* SrB2C2 in I4/mcm: DFT-PBEsol C33 153.6 GPa, C44 61.26 GPa, Poisson's ratio ν_H in the Hill approximation 0.211, longitudinal sound velocity v_l (polycrystalline) 8.319 km s⁻¹, aggregate shear-wave velocity V_S 5.037 km s⁻¹, θ_D from the mean sound velocity 731.1 K